DFT results

formula & space group & functional & result & measured \\
\hline
CsCrV$_2$O$_7$ & P2/c & r2SCAN+U and HSE06 & electronic part of the relative permittivity (ε$_{el}$) 4.12; ionic dielectric constant 8.78; refractive index 2.03; n$_{max}$ − n$_{min}$ 0.243; R (below E$_g$) 0.116; electronic part of the polarisability (α$_{el}$) 17.9 Å³ per formula unit & - \\
Be$_3$Al$_2$Si$_6$O$_{18}$ (beryllium aluminium silicate) & P6/mcc & hybrid DFT (HSE06) & electronic part of the relative permittivity (ε$_{el}$) 2.39; refractive index 1.55; n$_{max}$ − n$_{min}$ 0.003; R (below E$_g$) 0.046; electronic part of the polarisability (α$_{el}$) 25.6 Å³ per formula unit & refractive index 1.598 (beryl, at 589 nm, single listed index), size of the birefringence 0.006 (beryl, aquamarine and emerald) \\
Li$_2$NiO$_8$W$_2$ & P$\bar{1}$ & hybrid DFT (HSE06) & electronic part of the relative permittivity (ε$_{el}$) 4.18; refractive index 2.05; n$_{max}$ − n$_{min}$ 0.100; R (below E$_g$) 0.118; electronic part of the polarisability (α$_{el}$) 16.5 Å³ per formula unit & - \\
Ba$_5$O$_{14}$Sc$_6$ & Cmc2$_1$ & hybrid DFT (HSE06) & electronic part of the relative permittivity (ε$_{el}$) 3.25; refractive index 1.80; n$_{max}$ − n$_{min}$ 0.009; R (below E$_g$) 0.082; electronic part of the polarisability (α$_{el}$) 47.0 Å³ per formula unit & - \\